Computed values

r2SCAN predicts that amorphous Al38Hf35Ba27 oxide (remark: a learned potential made the glass) has a static k value of 12.4. r2SCAN gives Ti$_{0.85}$Ta$_{0.08}$Hf$_{0.07}$O$_{2.04}$ glass (remark: a learned potential made the glass) a static k value of 28.9. r2SCAN gives Ge$_{0.82}$Hf$_{0.18}$O$_2$ glass (remark: a learned potential made the glass) a static k value of 8.09. r2SCAN predicts that Si$_{0.48}$Al$_{0.29}$P$_{0.23}$O$_{1.97}$ glass (remark: a learned potential made the glass) has a static k value of 4.19. r2SCAN gives Si$_{0.62}$Sr$_{0.38}$O$_{1.62}$ glass (remark: a learned potential made the glass) a static k value of 7.61. r2SCAN gives Al$_{0.57}$Si$_{0.36}$Y$_{0.07}$O$_{1.68}$ glass (remark: a learned potential made the glass) a static k value of 7.23. r2SCAN gives amorphous Ge31Te28Se22S19 (remark: a learned potential made the glass) a static k value of 12.4. r2SCAN predicts that Al$_{0.53}$Si$_{0.4}$B$_{0.07}$O$_{1.7}$ glass (remark: a learned potential made the glass) has a static k value of 5.75. r2SCAN gives amorphous Sn57Al35In8 oxide (remark: a learned potential made the glass) a static k value of 12.6. r2SCAN gives amorphous Si71P18Ge11 oxide (remark: a learned potential made the glass) a static k value of 4.22. r2SCAN gives a-SiO2-TiO2-Al2O3-TeO2 (molar ratio 25.6:13.3:2.6:58.5) (remark: a learned potential made the glass) a static k value of 13.9. r2SCAN gives Ge$_{0.2}$As$_{0.31}$Se$_{0.29}$S$_{0.2}$ glass (remark: a learned potential made the glass) a static k value of 10.9.